First-principles data

SiO<sub>2</sub> (space group P2<sub>1</sub>2<sub>1</sub>2<sub>1</sub>, No. 19), tellurium atom occupying a silicon lattice site (Te<sub>Si</sub>) (site 1 of 2), 1-in-8 replacement | GAM | substitution energy: 6.6 eV
Pt<sub>5</sub>Pd<sub>3</sub> (space group R-3m, No. 166), gold atom occupying a palladium lattice site (Au<sub>Pd</sub>), 1-in-12 replacement | GGA-PBEsol | substitution energy: 0.2 eV